Crystal; Space group; Method; Remark; Density of states within about 0.4 eV of the Fermi level [states/eV per atom]; Spin polarisation near the Fermi level [%]; Largest spin moment on one atom [μB]
Ba2IrZnO6; Fm-3m; GGA-PBEsol; "not the ground state; doubtful: the moment doesn't fit the electron count, so bands are partly filled on this k-mesh"; 0.390; 22.14; 1.100